Simulation summary

At the r2SCAN+U level, monoclinic Mn2Sr2BaSi4O14 (space group C2, #5) (for T = 600 K) shows an a-axis κ_ph within one 100 nm crystallite of 1.6 W/mK, an intragranular κ_lat along the b axis (grain size 100 nm) of 1.7 W/mK and a c-axis κ_ph within one 100 nm crystallite of 1.8 W/mK. According to r²SCAN, TaRh2 (space group Pnma) has a single-axis rms displacement u_rms (Ta, 0 K) of 0.029 angstrom and a single-axis rms displacement u_rms (Rh, 0 K) of 0.035 angstrom. At the r²SCAN level, L10 NiFe shows an rms displacement of Fe along c at 298 K of 0.071 angstrom, a r.m.s. amplitude of thermal vibration of Fe transverse to the c-axis at T = 298 K of 0.077 angstrom, an rms displacement of Ni along c at 298 K of 0.076 angstrom and a r.m.s. amplitude of thermal vibration of Ni transverse to the c-axis at T = 298 K of 0.070 angstrom. According to r²SCAN, hexagonal Ti-Sn compound Ti5Sn3 (space group P6_3/mcm, #193) (for T = 600 K) (remark: metallic, and in good metals electrons carry most of the heat; the lattice part leaves out scattering by electrons, so may be too high) has a κ_lat of 3.0 W/mK, a lattice thermal conductivity without isotope scattering of 3.0 W/mK, a lattice contribution to the thermal conductivity with 100 nm grains of 2.5 W/mK, a phononic thermal diffusivity of 1.4 mm²/s, a volumetric heat capacity at constant volume of 2.14 MJ/(m³ K) and a C_v-weighted anharmonic phonon linewidth as % of frequency of 1.7. At the r2SCAN with spin–orbit coupling level, holes in BaPd2S4 (space group P21/m) (remark: The undoped crystal's own electrons and holes change the coefficient by 10 μV/K or more up to 10¹⁸ per cm³ at 900 K, and the second set's often at heavier doping and lower temperature too. Those values hang on the gap, and on giving electrons and holes the same relaxation time. r2SCAN usually makes a gap too narrow. HSE06 gives these bands a gap of 1.78 eV) shows a Seebeck coefficient S at room temperature and doping concentration 1e+18 cm⁻³ of 671 μV/K, a Seebeck coefficient S at room temperature and doping concentration 1e+19 cm⁻³ of 473 μV/K, a Seebeck coefficient S at room temperature and doping concentration 1e+20 cm⁻³ of 275 μV/K and a Seebeck coefficient S at room temperature and doping concentration 1e+21 cm⁻³ of 91 μV/K. According to r2SCAN with spin–orbit coupling, mobile electrons in trigonal ordered Hg0.8Cd0.2S (space group P3m1, #156) (remark: The undoped crystal's own electrons and holes change the coefficient by 10 μV/K or more up to 10¹⁸ per cm³ at 600 K and up to 10¹⁹ at 900 K, and the second set's often at heavier doping and lower temperature too. Those values hang on the gap, and on giving electrons and holes the same relaxation time. r2SCAN usually makes a gap too narrow. HSE06 gives these bands a gap of 0.64 eV) has a Seebeck coefficient S at room temperature and doping concentration 1e+18 cm⁻³ of -104 μV/K and a Seebeck coefficient S at room temperature and doping concentration 1e+19 cm⁻³ of -40 μV/K. At the r²SCAN level, orthorhombic BaSi2 shows an average on-site IFC (Ba) of 54 N/m and an average on-site IFC (Si) of 133 N/m. According to r²SCAN, TlInS2-III (space group P63/mmc) has a single-axis rms displacement u_rms (Tl, 0 K) of 0.047 angstrom, a single-axis rms displacement u_rms (In, 0 K) of 0.042 angstrom and a single-axis rms displacement u_rms (S, 0 K) of 0.056 angstrom. According to r²SCAN, hexagonal Pt-Sn compound Pt2Sn3 (space group P6_3/mmc, #194) has a bulk resistivity at room temperature of 15.0 micro-ohm cm. At the r²SCAN level, tetragonal lithium neodymium titanium oxide (LiNdTiO4) (space group P4/nmm, #129) (for T = 300 K) shows a median mean free path of heat-carrying phonons of 14 nm, a median phonon group velocity (heat-carrying modes) of 3.2 km/s and a median lifetime of heat-carrying phonons of 4.9 ps. According to r2SCAN with spin–orbit coupling, electrons in CuHg2GaS4 (space group I-4) (remark: The undoped crystal's own electrons and holes change the coefficient by 10 μV/K or more up to 10¹⁸ per cm³ at 600 K and up to 10¹⁹ at 900 K, and the second set's often at heavier doping and lower temperature too. Those values hang on the gap, and on giving electrons and holes the same relaxation time. r2SCAN usually makes a gap too narrow. HSE06 gives these bands a gap of 0.97 eV) has a maximum PF/τ at 600 K with a Seebeck coefficient of at least 100 μV/K in magnitude of 2.4 ×10¹⁰ W/(m K² s) and a maximum PF/τ at 900 K with a Seebeck coefficient of at least 100 μV/K in magnitude of 4.6 ×10¹⁰ W/(m K² s). At the r2SCAN+U level, tetragonal NiAs2O4 (space group P4_2/mbc, #135) (for T = 600 K) shows a phonon frequency below which 50% of the heat is carried of 50 cm^-1 and a phonon frequency below which 90% of the heat is carried of 235 cm^-1.